Relaxed structures from a DFT study of O at the coincidence interface of Ir(111) with N-terminated TiN(111)

They can include metastable forms and reference structures, such as a clean host or a free molecule. Learned potentials proposed many of the starting structures, and made any amorphous part.

A periodic cell (Ir93N52OTi39), relaxed in r2SCAN with the first 42 atoms held:
185
Lattice="10.8748 0 0 -5.4374 9.4178 0 0.0246 1.0838 21.7513" pbc="T T T"
Ti 7.55 0.943 17.796
Ti -0.409 1.743 17.827
Ti 2.505 2.425 17.762
Ti 5.468 3.04 17.786
Ti 0.479 4.67 17.812
Ti 3.389 5.272 17.8
Ti 1.255 7.512 17.805
Ti 4.16 8.182 17.803
Ti -3.866 8.955 17.81
Ti -0.899 9.644 17.826
Ti 8.428 3.881 17.874
Ti 6.262 5.952 17.871
Ti -1.74 6.808 17.893
N 5.825 1.366 18.747
N 0.884 2.955 18.691
N 3.794 3.553 18.684
N -2.586 10.158 18.69
N 8.801 2.199 18.814
N 6.695 4.219 18.769
N -1.159 5.136 18.775
N 1.765 5.807 18.752
N 4.616 6.474 18.802
N -3.465 7.292 18.777
N -0.461 7.974 18.8
N 5.375 9.483 18.754
N 2.506 8.688 18.97
Ir 9.23 3.09 20.644
Ir 5.172 5.687 20.643
Ir -1.414 7.909 20.645
Ir 1.109 3.146 20.675
Ir 3.842 3.274 20.67
Ir 6.533 3.368 20.664
Ir -0.319 5.431 20.665
Ir 2.393 5.567 20.666
Ir 1.184 7.924 20.712
Ir 3.858 7.929 20.713
Ir 6.763 7.881 20.669
Ir 2.51 10.25 20.707
Ir 5.287 10.157 20.667
Ir -2.848 10.258 20.674
Ir -0.138 10.369 20.663
Ir 7.953 5.562 20.823
Ir -0.22 1.323 1.11
Ir 7.9 1.332 1.105
Ir 2.504 1.355 1.093
Ir 5.197 1.39 1.107
Ir -1.59 3.657 1.147
Ir 1.12 3.675 1.11
Ir 3.836 3.715 1.108
Ir 6.536 3.732 1.145
Ir -0.186 6.041 1.112
Ir 2.497 6.043 1.139
Ir -2.878 6.078 1.147
Ir 5.231 6.089 1.102
Ir -4.25 8.414 1.106
Ir -1.547 8.435 1.116
Ir 1.137 8.422 1.136
Ir 3.877 8.408 1.13
Ir 1.149 0.586 3.326
Ir 3.858 0.587 3.347
Ir 6.577 0.574 3.314
Ir 9.299 0.569 3.312
Ir -0.22 2.931 3.324
Ir 2.5 2.941 3.336
Ir 7.94 2.919 3.338
Ir 1.157 5.289 3.337
Ir 3.881 5.289 3.315
Ir 6.604 5.285 3.325
Ir -2.916 7.644 3.331
Ir -0.204 7.649 3.339
Ir 2.516 7.638 3.324
Ir 5.245 7.639 3.311
Ir 5.23 2.939 3.368
Ir -1.567 5.28 3.358
Ir 1.168 2.177 5.537
Ir 9.316 2.151 5.547
Ir 5.252 4.52 5.549
Ir 6.607 6.855 5.538
Ir -2.919 9.227 5.55
Ir 5.24 9.222 5.521
Ir 6.581 2.149 5.556
Ir 3.868 2.174 5.567
Ir -0.185 4.515 5.554
Ir 2.539 4.536 5.555
Ir 7.973 4.497 5.57
Ir -1.553 6.862 5.558
Ir 1.164 6.873 5.562
Ir 3.891 6.887 5.557
Ir -0.214 9.222 5.553
Ir 2.511 9.223 5.559
Ir -0.16 1.405 7.725
Ir -4.265 8.434 7.725
Ir 3.939 8.499 7.693
Ir 2.508 1.44 7.759
Ir 5.185 1.412 7.795
Ir 7.932 1.374 7.757
Ir -1.512 3.696 7.777
Ir 6.617 3.688 7.779
Ir 1.231 3.783 7.787
Ir 3.95 3.788 7.779
Ir -2.897 6.039 7.779
Ir -0.174 6.114 7.779
Ir 2.583 6.139 7.765
Ir 5.307 6.097 7.764
Ir -1.601 8.468 7.79
Ir 1.121 8.498 7.771
O 4.233 8.824 9.614
Ir 6.418 0.754 9.928
Ir 0.058 2.9 9.939
Ir 6.663 5.066 9.924
Ir -1.471 5.219 9.934
Ir 1.296 5.471 9.945
Ir -3.036 7.54 9.91
Ir -0.264 7.74 9.942
Ir 3.466 0.597 9.972
Ir 8.214 2.726 9.954
Ir 2.806 3.194 9.962
Ir 4.058 5.627 9.977
Ir 2.466 7.881 9.978
Ir -4.782 9.656 9.968
N 5.881 1.365 11.763
N 8.737 2.107 11.787
N 0.739 2.835 11.825
N 3.666 3.517 11.76
N 6.634 4.351 11.793
N 4.553 6.462 11.761
N 2.502 8.634 11.831
N 5.419 9.38 11.828
N 2.933 0.64 11.883
N -1.324 5.056 11.908
N 1.587 5.699 11.904
N -3.385 7.231 11.853
N -0.412 7.904 11.916
Ti 1.226 1.123 12.745
Ti 4.217 1.852 12.669
Ti 7.074 2.647 12.693
Ti 4.913 4.754 12.666
Ti 2.876 6.933 12.74
Ti -0.92 3.327 12.77
Ti 2.011 3.988 12.763
Ti 7.863 5.545 12.785
Ti -0.05 6.207 12.815
Ti 5.782 7.668 12.756
Ti -2.088 8.384 12.798
Ti 0.859 9.123 12.799
Ti 3.743 9.858 12.813
N 7.511 0.93 14.087
N -0.451 1.666 14.094
N 2.475 2.373 14.094
N 5.412 3.097 14.059
N 8.327 3.83 14.107
N 0.377 4.553 14.133
N 3.328 5.264 14.08
N 6.245 6.005 14.1
N -1.711 6.732 14.15
N 1.243 7.449 14.129
N 4.163 8.164 14.079
N -3.793 8.9 14.116
N -0.854 9.622 14.107
Ti 3.762 3.594 15.249
Ti 5.85 1.38 15.273
Ti 8.723 2.13 15.302
Ti 0.774 2.871 15.278
Ti 6.667 4.311 15.29
Ti -1.287 5.054 15.331
Ti 1.693 5.778 15.301
Ti 4.599 6.51 15.288
Ti -3.381 7.231 15.329
Ti -0.418 7.932 15.335
Ti 2.512 8.65 15.306
Ti 5.39 9.409 15.3
Ti -2.529 10.124 15.267
N 4.169 1.9 16.44
N 2.095 4.089 16.445
N 1.226 1.195 16.456
N 7.096 2.619 16.487
N -0.859 3.369 16.488
N 5.011 4.795 16.468
N 7.924 5.534 16.526
N 0.002 6.272 16.502
N 2.922 6.984 16.506
N 5.821 7.709 16.498
N -2.112 8.431 16.49
N 0.829 9.155 16.507
N 3.743 9.881 16.511

A periodic cell (Ir93N52Ti39), relaxed in r2SCAN with the first 42 atoms held:
184
Lattice="10.8748 0 0 -5.4374 9.4178 0 0.0246 1.0838 21.7513" pbc="T T T"
Ti 7.55 0.943 17.796
Ti -0.409 1.743 17.827
Ti 2.505 2.425 17.762
Ti 5.468 3.04 17.786
Ti 0.479 4.67 17.812
Ti 3.389 5.272 17.8
Ti 1.255 7.512 17.805
Ti 4.16 8.182 17.803
Ti -3.866 8.955 17.81
Ti -0.899 9.644 17.826
Ti 8.428 3.881 17.874
Ti 6.262 5.952 17.871
Ti -1.74 6.808 17.893
N 5.825 1.366 18.747
N 0.884 2.955 18.691
N 3.794 3.553 18.684
N -2.586 10.158 18.69
N 8.801 2.199 18.814
N 6.695 4.219 18.769
N -1.159 5.136 18.775
N 1.765 5.807 18.752
N 4.616 6.474 18.802
N -3.465 7.292 18.777
N -0.461 7.974 18.8
N 5.375 9.483 18.754
N 2.506 8.688 18.97
Ir 9.23 3.09 20.644
Ir 5.172 5.687 20.643
Ir -1.414 7.909 20.645
Ir 1.109 3.146 20.675
Ir 3.842 3.274 20.67
Ir 6.533 3.368 20.664
Ir -0.319 5.431 20.665
Ir 2.393 5.567 20.666
Ir 1.184 7.924 20.712
Ir 3.858 7.929 20.713
Ir 6.763 7.881 20.669
Ir 2.51 10.25 20.707
Ir 5.287 10.157 20.667
Ir -2.848 10.258 20.674
Ir -0.138 10.369 20.663
Ir 7.953 5.562 20.823
Ir -0.224 1.32 1.113
Ir 7.897 1.331 1.11
Ir 2.5 1.354 1.103
Ir 5.196 1.388 1.112
Ir -1.592 3.655 1.149
Ir 1.117 3.672 1.113
Ir 3.834 3.716 1.116
Ir -0.191 6.038 1.111
Ir 2.493 6.04 1.141
Ir 5.228 6.088 1.107
Ir -4.255 8.413 1.109
Ir -1.55 8.432 1.118
Ir 1.132 8.423 1.138
Ir 3.874 8.406 1.133
Ir 6.533 3.729 1.153
Ir -2.884 6.077 1.152
Ir 1.142 0.581 3.33
Ir 6.581 0.569 3.33
Ir 9.297 0.566 3.322
Ir -0.224 2.924 3.335
Ir 2.493 2.933 3.343
Ir 7.937 2.917 3.34
Ir 1.151 5.282 3.34
Ir 3.876 5.296 3.334
Ir 6.597 5.285 3.333
Ir -2.924 7.641 3.338
Ir -0.211 7.645 3.342
Ir 2.511 7.635 3.323
Ir 5.239 7.64 3.323
Ir 3.849 0.585 3.351
Ir 5.226 2.937 3.371
Ir -1.572 5.276 3.362
Ir 6.577 2.146 5.571
Ir 9.31 2.141 5.563
Ir 1.152 2.159 5.57
Ir 3.859 2.17 5.567
Ir -0.193 4.504 5.559
Ir 2.526 4.524 5.558
Ir 5.249 4.515 5.562
Ir 7.964 4.49 5.572
Ir -1.564 6.859 5.56
Ir 1.153 6.867 5.557
Ir 3.88 6.87 5.557
Ir 6.597 6.859 5.556
Ir -2.942 9.225 5.567
Ir -0.228 9.222 5.552
Ir 2.498 9.221 5.558
Ir 5.219 9.215 5.554
Ir 7.933 1.347 7.786
Ir -0.22 1.352 7.795
Ir 2.483 1.421 7.804
Ir 5.175 1.4 7.783
Ir -1.525 3.691 7.778
Ir 6.609 3.682 7.786
Ir 1.222 3.772 7.781
Ir 3.932 3.774 7.774
Ir -2.911 6.038 7.78
Ir -0.187 6.097 7.776
Ir 2.572 6.142 7.777
Ir 5.293 6.097 7.776
Ir -4.315 8.436 7.772
Ir -1.613 8.448 7.775
Ir 1.116 8.48 7.768
Ir 3.871 8.459 7.751
Ir 6.41 0.743 9.934
Ir 8.199 2.732 9.95
Ir 0.036 2.953 9.941
Ir 6.659 5.087 9.924
Ir -1.481 5.221 9.94
Ir 1.283 5.43 9.942
Ir -3.005 7.541 9.914
Ir -0.288 7.732 9.936
Ir 2.457 7.868 9.918
Ir 3.591 0.589 9.972
Ir 2.812 3.178 9.961
Ir 4.047 5.683 9.988
Ir -4.565 9.826 9.953
N 5.443 9.393 11.698
N 5.899 1.375 11.767
N 8.744 2.126 11.78
N 0.746 2.84 11.822
N 3.674 3.52 11.753
N 6.644 4.358 11.791
N 4.569 6.488 11.76
N 2.544 8.63 11.758
N 2.949 0.643 11.868
N -1.319 5.063 11.911
N 1.594 5.705 11.894
N -3.366 7.246 11.853
N -0.4 7.905 11.913
Ti 4.921 4.767 12.644
Ti 4.225 1.856 12.665
Ti 7.087 2.659 12.703
Ti 2.888 6.939 12.73
Ti 5.796 7.695 12.743
Ti 3.785 9.867 12.747
Ti 1.241 1.128 12.763
Ti -0.907 3.334 12.774
Ti 2.019 3.991 12.758
Ti 7.868 5.558 12.787
Ti -0.038 6.209 12.816
Ti -2.071 8.392 12.801
Ti 0.894 9.126 12.765
N 7.524 0.929 14.072
N -0.446 1.661 14.077
N 2.482 2.38 14.086
N 5.42 3.102 14.057
N 8.335 3.836 14.108
N 0.385 4.557 14.131
N 3.34 5.271 14.072
N 6.251 6.012 14.095
N -1.702 6.737 14.15
N 1.257 7.456 14.114
N 4.176 8.178 14.059
N -3.79 8.905 14.101
N -0.84 9.628 14.102
Ti 3.768 3.597 15.238
Ti 5.853 1.383 15.268
Ti 8.732 2.128 15.291
Ti 0.781 2.877 15.276
Ti 6.674 4.318 15.29
Ti -1.284 5.058 15.331
Ti 1.702 5.784 15.296
Ti 4.609 6.514 15.278
Ti -3.377 7.245 15.322
Ti -0.406 7.938 15.328
Ti 2.523 8.658 15.287
Ti 5.393 9.413 15.286
Ti -2.527 10.128 15.265
N 4.176 1.901 16.437
N 2.098 4.091 16.442
N 1.231 1.197 16.452
N 7.1 2.62 16.481
N -0.855 3.37 16.486
N 5.013 4.801 16.463
N 7.928 5.536 16.525
N 0.008 6.275 16.498
N 2.927 6.989 16.5
N 5.824 7.713 16.493
N -2.107 8.434 16.488
N 0.838 9.157 16.5
N 3.747 9.883 16.505

A slab (Ir93N52OTi39), relaxed in r2SCAN with the first 42 atoms held:
185
Lattice="10.8748 0 0 -5.4374 9.4178 0 0 0 32.82" pbc="T T F"
Ti 7.55 0.943 12.436
Ti 2.505 2.425 12.401
Ti 5.468 3.04 12.425
Ti 3.389 5.272 12.439
Ti 1.255 7.512 12.445
Ti 4.16 8.182 12.442
Ti -3.866 8.955 12.449
Ti 4.538 0.226 12.466
Ti -0.409 1.743 12.467
Ti 8.428 3.881 12.514
Ti 0.479 4.67 12.451
Ti 6.262 5.952 12.511
Ti -1.74 6.808 12.533
N 2.851 0.74 13.329
N 0.884 2.955 13.33
N 3.794 3.553 13.324
N 10.812 0.065 13.394
N 5.825 1.366 13.387
N 6.695 4.219 13.409
N -1.159 5.136 13.415
N 1.765 5.807 13.392
N 4.616 6.474 13.442
N -3.465 7.292 13.416
N -0.461 7.974 13.44
N 8.801 2.199 13.454
N 2.506 8.688 13.609
Ir -0.15 0.739 15.307
Ir 2.589 0.84 15.314
Ir 7.947 0.832 15.347
Ir 5.299 0.951 15.302
Ir -1.645 3.09 15.284
Ir 1.109 3.146 15.314
Ir 3.842 3.274 15.309
Ir 6.533 3.368 15.304
Ir -0.319 5.431 15.304
Ir 2.393 5.567 15.305
Ir 5.172 5.687 15.282
Ir -4.112 7.881 15.308
Ir -1.414 7.909 15.284
Ir 1.184 7.924 15.351
Ir 3.858 7.929 15.352
Ir -2.922 5.562 15.462
N 2.924 0.715 6.503
N 5.857 1.442 6.508
N 8.78 2.174 6.515
N 0.831 2.898 6.503
N 3.767 3.619 6.5
N 6.696 4.344 6.516
N -1.258 5.071 6.519
N 1.671 5.795 6.51
N 4.605 6.518 6.513
N -3.348 7.238 6.518
N -0.422 7.96 6.516
N 2.508 8.69 6.511
N 5.434 9.413 6.511
Ti 1.253 1.207 7.238
Ti 4.18 1.926 7.234
Ti 2.092 4.101 7.235
Ti 5.02 4.828 7.248
Ti 2.931 7 7.249
Ti 9.198 0.483 7.251
Ti 7.103 2.654 7.255
Ti -0.842 3.379 7.255
Ti -2.929 5.551 7.267
Ti 0 6.269 7.26
Ti 5.859 7.729 7.258
Ti -2.092 8.445 7.256
Ti 0.834 9.167 7.251
N 4.594 0.233 8.786
N 7.529 0.961 8.792
N -0.42 1.693 8.786
N 2.508 2.411 8.777
N 5.444 3.137 8.787
N 8.366 3.868 8.807
N 0.41 4.591 8.793
N 3.35 5.306 8.782
N 6.28 6.029 8.806
N -1.681 6.755 8.811
N 1.251 7.483 8.793
N 4.181 8.206 8.791
N -3.767 8.923 8.794
Ti 10.839 0.026 9.908
Ti 2.919 0.706 9.874
Ti 5.848 1.399 9.901
Ti 8.75 2.167 9.926
Ti 0.819 2.911 9.877
Ti 3.781 3.621 9.864
Ti 6.695 4.334 9.918
Ti -1.253 5.076 9.927
Ti 1.712 5.805 9.905
Ti 4.616 6.544 9.922
Ti -3.357 7.244 9.926
Ti -0.401 7.938 9.931
Ti 2.511 8.685 9.913
N 9.193 0.479 11.138
N 1.239 1.211 11.084
N 4.182 1.914 11.077
N 7.115 2.635 11.123
N -0.84 3.384 11.118
N 2.102 4.109 11.08
N 5.026 4.821 11.108
N 0.012 6.288 11.13
N 2.932 7.006 11.136
N 5.836 7.729 11.127
N -2.101 8.445 11.119
N 0.84 9.166 11.137
N -2.93 5.551 11.16
Ir 1.197 0.067 17.502
Ir 3.902 0.079 17.518
Ir 6.588 0.079 17.531
Ir 9.328 0.066 17.526
Ir -0.204 2.394 17.503
Ir 2.516 2.421 17.496
Ir 7.919 2.409 17.498
Ir 5.214 2.456 17.503
Ir -1.57 4.727 17.542
Ir 1.135 4.745 17.504
Ir 3.849 4.791 17.511
Ir 6.551 4.806 17.536
Ir -2.876 7.149 17.547
Ir -0.175 7.114 17.513
Ir 2.506 7.121 17.535
Ir 5.238 7.163 17.501
Ir 1.155 1.637 19.725
Ir 3.872 1.647 19.742
Ir 6.591 1.648 19.716
Ir 9.309 1.636 19.723
Ir -0.211 3.986 19.729
Ir 2.511 3.986 19.736
Ir 5.236 3.997 19.745
Ir 7.948 3.991 19.733
Ir -1.57 6.341 19.745
Ir 1.159 6.338 19.73
Ir 6.588 6.346 19.732
Ir 3.872 6.351 19.733
Ir -2.922 8.694 19.741
Ir -0.191 8.705 19.746
Ir 2.521 8.702 19.723
Ir 5.239 8.7 19.715
Ir 7.956 0.841 21.943
Ir -4.28 7.923 21.95
Ir -0.212 0.853 21.953
Ir 2.512 0.861 21.962
Ir 5.244 0.851 21.957
Ir -1.566 3.201 21.957
Ir 1.162 3.206 21.955
Ir 3.874 3.2 21.971
Ir 6.585 3.204 21.957
Ir -2.915 5.567 21.961
Ir -0.199 5.55 21.956
Ir 2.513 5.568 21.966
Ir 5.232 5.569 21.968
Ir -1.563 7.915 21.971
Ir 1.163 7.916 21.974
Ir 3.88 7.907 21.959
Ir 1.133 0.069 24.14
Ir 3.886 0.068 24.144
Ir 1.167 4.782 24.144
Ir 6.552 4.765 24.139
Ir -0.2 7.137 24.13
Ir 6.614 0.083 24.159
Ir 9.31 0.077 24.176
Ir -0.243 2.404 24.188
Ir 2.532 2.433 24.16
Ir 7.951 2.425 24.203
Ir 5.229 2.463 24.191
Ir -1.597 4.751 24.174
Ir 3.883 4.781 24.196
Ir -2.943 7.128 24.165
Ir 2.555 7.106 24.19
Ir 5.214 7.08 24.206
Ir 1.172 1.614 26.3
Ir 3.849 1.614 26.304
Ir 6.586 1.632 26.285
Ir 2.384 3.925 26.286
Ir -0.233 4.026 26.305
Ir 7.91 3.993 26.331
Ir 1.128 6.335 26.3
Ir -1.49 6.396 26.31
Ir -2.914 8.735 26.338
Ir -0.169 8.719 26.326
Ir 2.556 8.7 26.282
Ir 5.197 8.703 26.288
Ir 6.65 6.482 26.384
O 6.81 5.019 27.567

A slab (Ir93N52OTi39), relaxed in r2SCAN with the first 42 atoms held:
185
Lattice="10.8748 0 0 -5.4374 9.4178 0 0 0 32.82" pbc="T T F"
Ti 7.55 0.943 12.436
Ti 2.505 2.425 12.401
Ti 5.468 3.04 12.425
Ti 3.389 5.272 12.439
Ti 1.255 7.512 12.445
Ti 4.16 8.182 12.442
Ti -3.866 8.955 12.449
Ti 4.538 0.226 12.466
Ti -0.409 1.743 12.467
Ti 8.428 3.881 12.514
Ti 0.479 4.67 12.451
Ti 6.262 5.952 12.511
Ti -1.74 6.808 12.533
N 2.851 0.74 13.329
N 0.884 2.955 13.33
N 3.794 3.553 13.324
N 10.812 0.065 13.394
N 5.825 1.366 13.387
N 6.695 4.219 13.409
N -1.159 5.136 13.415
N 1.765 5.807 13.392
N 4.616 6.474 13.442
N -3.465 7.292 13.416
N -0.461 7.974 13.44
N 8.801 2.199 13.454
N 2.506 8.688 13.609
Ir -0.15 0.739 15.307
Ir 2.589 0.84 15.314
Ir 7.947 0.832 15.347
Ir 5.299 0.951 15.302
Ir -1.645 3.09 15.284
Ir 1.109 3.146 15.314
Ir 3.842 3.274 15.309
Ir 6.533 3.368 15.304
Ir -0.319 5.431 15.304
Ir 2.393 5.567 15.305
Ir 5.172 5.687 15.282
Ir -4.112 7.881 15.308
Ir -1.414 7.909 15.284
Ir 1.184 7.924 15.351
Ir 3.858 7.929 15.352
Ir -2.922 5.562 15.462
N 2.925 0.715 6.503
N 5.857 1.442 6.509
N 8.78 2.174 6.516
N 0.831 2.898 6.504
N 3.767 3.619 6.501
N 6.696 4.344 6.516
N -1.258 5.071 6.519
N 1.671 5.795 6.51
N 4.605 6.517 6.514
N -3.348 7.238 6.519
N -0.422 7.961 6.517
N 2.508 8.69 6.512
N 5.434 9.413 6.512
Ti 1.253 1.207 7.239
Ti 4.18 1.926 7.234
Ti 2.092 4.101 7.236
Ti 5.021 4.828 7.25
Ti 2.931 7 7.25
Ti 9.198 0.483 7.252
Ti 7.103 2.654 7.256
Ti -0.842 3.379 7.256
Ti -2.929 5.551 7.268
Ti 0 6.269 7.261
Ti 5.859 7.729 7.259
Ti -2.092 8.445 7.256
Ti 0.834 9.168 7.251
N 4.594 0.233 8.786
N 7.529 0.961 8.792
N -0.42 1.693 8.786
N 2.508 2.41 8.777
N 5.444 3.137 8.788
N 8.366 3.868 8.808
N 0.41 4.591 8.793
N 3.35 5.306 8.782
N 6.28 6.03 8.807
N -1.681 6.755 8.812
N 1.252 7.483 8.794
N 4.181 8.206 8.792
N -3.767 8.923 8.794
Ti 10.839 0.026 9.909
Ti 2.92 0.706 9.873
Ti 5.849 1.4 9.902
Ti 8.75 2.167 9.927
Ti 0.819 2.91 9.877
Ti 3.782 3.621 9.865
Ti 6.695 4.334 9.919
Ti -1.252 5.076 9.927
Ti 1.712 5.805 9.905
Ti 4.616 6.544 9.923
Ti -3.357 7.245 9.926
Ti -0.402 7.939 9.931
Ti 2.511 8.685 9.913
N 9.194 0.479 11.139
N 1.239 1.212 11.084
N 4.181 1.914 11.078
N 7.115 2.635 11.124
N -0.839 3.385 11.118
N 2.102 4.109 11.08
N 5.026 4.822 11.108
N 0.013 6.287 11.129
N 2.932 7.006 11.136
N 5.837 7.729 11.127
N -2.101 8.445 11.119
N 0.84 9.166 11.137
N -2.93 5.551 11.16
Ir 1.195 0.068 17.502
Ir 3.899 0.079 17.508
Ir 6.586 0.08 17.531
Ir 9.324 0.064 17.53
Ir -0.205 2.393 17.505
Ir 2.517 2.423 17.491
Ir 7.92 2.408 17.501
Ir 5.213 2.456 17.511
Ir -1.57 4.726 17.541
Ir 1.134 4.745 17.503
Ir 3.849 4.789 17.514
Ir 6.554 4.806 17.538
Ir -2.875 7.149 17.543
Ir -0.173 7.111 17.512
Ir 2.506 7.118 17.532
Ir 5.239 7.164 17.502
Ir 1.151 1.633 19.728
Ir 3.868 1.637 19.736
Ir 6.594 1.64 19.725
Ir 9.309 1.63 19.725
Ir -0.209 3.984 19.728
Ir 2.509 3.985 19.735
Ir 5.241 4.002 19.748
Ir 7.953 3.986 19.732
Ir -1.568 6.34 19.748
Ir 1.157 6.339 19.735
Ir 3.873 6.353 19.725
Ir 6.593 6.352 19.731
Ir -2.918 8.697 19.729
Ir -0.197 8.706 19.736
Ir 2.518 8.701 19.726
Ir 5.238 8.701 19.723
Ir 2.524 0.863 21.942
Ir 1.169 3.205 21.943
Ir 6.585 3.211 21.949
Ir 5.24 5.559 21.95
Ir -0.215 0.848 21.98
Ir 5.239 0.844 21.957
Ir 7.958 0.85 21.977
Ir -1.566 3.197 21.96
Ir 3.873 3.208 21.979
Ir -0.204 5.547 21.963
Ir -2.918 5.562 21.959
Ir 2.515 5.569 21.956
Ir -4.286 7.925 21.957
Ir -1.57 7.912 21.966
Ir 1.168 7.919 21.97
Ir 3.88 7.923 21.977
Ir 3.88 0.064 24.142
Ir 6.581 0.089 24.149
Ir 1.161 4.781 24.14
Ir 2.532 7.109 24.148
Ir 1.147 0.071 24.185
Ir -0.208 2.413 24.187
Ir 2.533 2.432 24.158
Ir 7.954 2.418 24.177
Ir 5.239 2.462 24.176
Ir -1.574 4.754 24.17
Ir 3.916 4.765 24.175
Ir 6.565 4.761 24.17
Ir -2.945 7.132 24.17
Ir -0.21 7.122 24.155
Ir 5.235 7.139 24.177
Ir 9.377 0.107 24.26
O 9.47 0.165 26.269
Ir 3.868 1.588 26.296
Ir 1.254 1.691 26.291
Ir 6.573 1.702 26.286
Ir -0.206 4.006 26.303
Ir 2.468 4.008 26.296
Ir 7.918 3.97 26.281
Ir -1.593 6.325 26.337
Ir 1.16 6.332 26.331
Ir 3.922 6.295 26.286
Ir 6.562 6.334 26.282
Ir 2.378 8.621 26.322
Ir -2.91 8.691 26.304
Ir -0.213 8.71 26.332

A slab (Ir93N52OTi39), relaxed in r2SCAN with the first 42 atoms held:
185
Lattice="10.8748 0 0 -5.4374 9.4178 0 0 0 32.82" pbc="T T F"
Ti 7.55 0.943 12.436
Ti 2.505 2.425 12.401
Ti 5.468 3.04 12.425
Ti 3.389 5.272 12.439
Ti 1.255 7.512 12.445
Ti 4.16 8.182 12.442
Ti -3.866 8.955 12.449
Ti 4.538 0.226 12.466
Ti -0.409 1.743 12.467
Ti 8.428 3.881 12.514
Ti 0.479 4.67 12.451
Ti 6.262 5.952 12.511
Ti -1.74 6.808 12.533
N 2.851 0.74 13.329
N 0.884 2.955 13.33
N 3.794 3.553 13.324
N 10.812 0.065 13.394
N 5.825 1.366 13.387
N 6.695 4.219 13.409
N -1.159 5.136 13.415
N 1.765 5.807 13.392
N 4.616 6.474 13.442
N -3.465 7.292 13.416
N -0.461 7.974 13.44
N 8.801 2.199 13.454
N 2.506 8.688 13.609
Ir -0.15 0.739 15.307
Ir 2.589 0.84 15.314
Ir 7.947 0.832 15.347
Ir 5.299 0.951 15.302
Ir -1.645 3.09 15.284
Ir 1.109 3.146 15.314
Ir 3.842 3.274 15.309
Ir 6.533 3.368 15.304
Ir -0.319 5.431 15.304
Ir 2.393 5.567 15.305
Ir 5.172 5.687 15.282
Ir -4.112 7.881 15.308
Ir -1.414 7.909 15.284
Ir 1.184 7.924 15.351
Ir 3.858 7.929 15.352
Ir -2.922 5.562 15.462
O 5.18 1.629 5.372
N 6.012 1.399 6.409
N 2.873 0.663 6.496
N 8.809 2.177 6.522
N 0.84 2.897 6.509
N 3.756 3.688 6.493
N 6.713 4.33 6.524
N -1.254 5.073 6.519
N 1.669 5.796 6.516
N 4.618 6.515 6.515
N -3.346 7.231 6.521
N -0.407 7.965 6.525
N 2.528 8.667 6.518
N 5.432 9.407 6.518
Ti 4.193 1.92 6.982
Ti 9.206 0.477 7.265
Ti 1.243 1.203 7.254
Ti 7.18 2.71 7.31
Ti -0.819 3.382 7.264
Ti 2.09 4.107 7.25
Ti 5.027 4.833 7.266
Ti -2.915 5.559 7.276
Ti 0.004 6.258 7.27
Ti 2.949 6.982 7.26
Ti 5.864 7.727 7.268
Ti -2.098 8.438 7.272
Ti 0.867 9.075 7.305
N 4.601 0.231 8.77
N 7.52 0.963 8.777
N -0.422 1.689 8.793
N 2.488 2.416 8.782
N 5.453 3.135 8.774
N 8.367 3.868 8.807
N 0.407 4.594 8.795
N 3.356 5.311 8.784
N 6.285 6.032 8.813
N -1.682 6.748 8.814
N 1.252 7.48 8.792
N 4.185 8.203 8.797
N -3.765 8.918 8.795
Ti 3.788 3.604 9.841
Ti 10.841 0.027 9.911
Ti 2.932 0.715 9.851
Ti 5.842 1.402 9.866
Ti 8.756 2.16 9.948
Ti 0.828 2.91 9.878
Ti 6.697 4.334 9.93
Ti -1.257 5.069 9.931
Ti 1.714 5.811 9.912
Ti 4.621 6.541 9.926
Ti -3.356 7.247 9.932
Ti -0.405 7.936 9.941
Ti 2.515 8.684 9.933
N 9.195 0.478 11.143
N 1.241 1.211 11.083
N 4.182 1.915 11.068
N 7.114 2.633 11.124
N -0.842 3.384 11.124
N 2.103 4.104 11.078
N 5.026 4.818 11.107
N 0.014 6.287 11.133
N 2.934 7.003 11.141
N 5.838 7.728 11.13
N -2.099 8.448 11.117
N 0.839 9.166 11.135
N -2.929 5.551 11.165
Ir 1.195 0.067 17.503
Ir 3.901 0.079 17.518
Ir 6.59 0.082 17.529
Ir 9.326 0.065 17.527
Ir -0.204 2.394 17.505
Ir 2.516 2.421 17.495
Ir 7.919 2.41 17.498
Ir 5.213 2.456 17.502
Ir -1.57 4.728 17.542
Ir 1.135 4.745 17.504
Ir 3.849 4.791 17.509
Ir 6.552 4.806 17.539
Ir -2.876 7.148 17.547
Ir -0.175 7.114 17.515
Ir 2.507 7.117 17.532
Ir 5.238 7.162 17.5
Ir 1.156 1.637 19.725
Ir 3.873 1.646 19.742
Ir 6.591 1.646 19.716
Ir 9.309 1.633 19.723
Ir -0.21 3.986 19.728
Ir 2.51 3.987 19.735
Ir 5.234 3.997 19.744
Ir 7.948 3.989 19.732
Ir -1.568 6.343 19.749
Ir 1.158 6.338 19.734
Ir 6.588 6.345 19.732
Ir 3.871 6.35 19.734
Ir -2.92 8.693 19.741
Ir -0.189 8.707 19.742
Ir 2.519 8.699 19.721
Ir 5.239 8.7 19.714
Ir -4.278 7.921 21.948
Ir -0.209 0.853 21.95
Ir 2.512 0.86 21.963
Ir 5.243 0.852 21.958
Ir 7.955 0.852 21.954
Ir -1.569 3.203 21.957
Ir 1.163 3.205 21.956
Ir 3.874 3.2 21.972
Ir 6.58 3.211 21.954
Ir -0.2 5.549 21.963
Ir -2.922 5.56 21.962
Ir 2.514 5.568 21.967
Ir 5.235 5.563 21.972
Ir -1.564 7.911 21.977
Ir 1.165 7.92 21.963
Ir 3.878 7.908 21.954
Ir 1.133 0.065 24.147
Ir 3.891 0.069 24.146
Ir 1.174 4.784 24.148
Ir -2.926 7.13 24.139
Ir -0.192 7.14 24.143
Ir 6.608 0.077 24.161
Ir 9.312 0.072 24.176
Ir -0.237 2.404 24.189
Ir 2.531 2.43 24.16
Ir 7.952 2.42 24.18
Ir 5.228 2.465 24.198
Ir -1.579 4.758 24.153
Ir 3.879 4.781 24.199
Ir 6.541 4.772 24.198
Ir 2.55 7.107 24.193
Ir 5.206 7.093 24.191
Ir 1.174 1.6 26.3
Ir 3.845 1.605 26.306
Ir 6.617 1.668 26.287
Ir 2.385 3.916 26.294
Ir -0.227 4.028 26.3
Ir 7.924 3.958 26.29
Ir -1.55 6.345 26.325
Ir 1.113 6.337 26.304
Ir 6.707 6.416 26.293
Ir -2.915 8.71 26.328
Ir -0.168 8.719 26.328
Ir 2.555 8.706 26.286
Ir 5.191 8.694 26.289
